Computed values

monoclinic K2Cu3InF12 (No. 12); r2SCAN; mean Bader basin volume (K): 22.0 Å³; mean Bader basin volume (Cu): 8.5 Å³; mean Bader basin volume (In): 11.4 Å³; mean Bader basin volume (F): 14.9 Å³